orthorhombic ZrHfO4 (space group Pmmn), -1% biaxial strain parallel to (001)
functional: HSE06@PBE
calculated lowest direct band-gap energy E_dir: 6.351 eV

monoclinic MnCaSi3O8 (space group Pc)
functional: PBE+U
average volume per atom: 14.2 Å3/atom

cubic PdFe7 (space group Im-3m)
functional: EAM (force field)
bulk modulus B: 176 GPa

monoclinic Y2La4O9 (space group C2/m), under 15 GPa pressure
functional: LDA (VWN)
remark: doubtful
harmonic mean of the directional hole effective masses: 1.533 mₑ

ZnSnBr6, sheet, +1% biaxial strain in its plane
functional: HSE06
electron affinity χ: 4.79 eV

cubic SnSi7 (space group P-43m)
functional: PBE0
calculated lowest direct band-gap energy E_dir: 1.542 eV

tetragonal VFeCa2O6 (space group P4/mmm)
functional: PET-OMat-S (machine-learned potential)
wavenumber of the lowest-lying optical phonon at the Brillouin zone centre (negative if imaginary): -260.6 1/cm

tetragonal RhRe (space group P4/mmm), +1% [110] uniaxial strain
functional: PET-OMAD-S (machine-learned potential)
average volume per atom: 14.0 Å3/atom

orthorhombic SiO2 (space group Pna21), +3.6% [010] uniaxial strain
functional: PBEsol
unit-cell parameter a: 5.122 Å
c lattice constant: 5.067 Å
density: 2.100 g/cm^3
mean nearest-neighbour distance: 1.619 Å
minimum distance from O to its nearest neighbors: 1.619 Å
maximum distance from O to its first-shell neighbors: 1.620 Å
measured: unstrained SiO2 (hexagonal quartz-like): density = 2.65 g/cm³

CrTiCN (space group Pmmm)
functional: MACE-MPA-0 (machine-learned potential)
E_f: -0.70 eV atom⁻¹

orthorhombic NbScCa2O6 (space group Pmm2)
functional: PBEsol
one-third of the trace of the high-frequency dielectric tensor: 4.640
directionally averaged long-wavelength refractive index: 2.154
wavenumber of the lowest-lying optical phonon at the Brillouin zone centre (negative if imaginary): 16.36 1/cm

trigonal GaInN2 (space group P3m1), ordered P3m1 structure with 38% unlike-atom pairs
functional: PBEsol
relative energy vs. the P3m1 ordering with 25% heteroatomic pairs: -0.226 meV atom⁻¹

rock-salt SnAs
functional: r2SCAN
bulk modulus B: 73 GPa

orthorhombic Ga5Al3N8 (space group Pmm2)
functional: LDA
calculated energy gap: 1.56 eV

Mn2Ni4PbGa (space group R-3m)
functional: MACE-MPA-0 (machine-learned potential)
E_f: -0.09 eV atom⁻¹

trigonal AlAuTe2 (space group P3m1)
functional: PBEsol
density of states N(E) averaged over approximately E_F ± 0.2 eV: 0.273 states/eV per atom
mean Fermi velocity ⟨v_F⟩: 3.215 10⁵ m/s

monoclinic Al3In2BN6 (space group Cm)
functional: r2SCAN
remark: doubtful
harmonic mean of the directional hole effective masses: 0.727 mₑ

cubic Nb (space group Im-3m)
functional: vdW-DF-cx
density of states N(E) averaged over approximately E_F ± 0.2 eV: 1.482 states/eV per atom
mean Fermi velocity ⟨v_F⟩: 5.734 10⁵ m/s

AlB2N3 (space group Fmm2), at 1.5 GPa
functional: rev-vdW-DF2
calculated energy gap: 2.04 eV

orthorhombic CoFeB (space group Fmmm)
functional: PBE
density of states N(E) averaged over approximately E_F ± 0.2 eV: 0.694 states/eV per atom
spin polarization P close to the Fermi level: -23.16 %
maximum local spin moment: 1.972 Bohr magnetons

V2CSi (space group R-3m)
functional: PW91
mean Fermi velocity ⟨v_F⟩: 2.810 10⁵ m/s

monoclinic WVN (space group Cm)
functional: PET-MAD-S 1.6 (machine-learned potential)
average volume per atom: 11.2 Å3/atom

hexagonal AuBSi (space group P63/mmc)
functional: PBEsol
calculated energy gap: 0.00 eV

BiSbTe3 (space group R3m), at 2 GPa
functional: rev-vdW-DF2
average volume per atom: 32.3 Å3/atom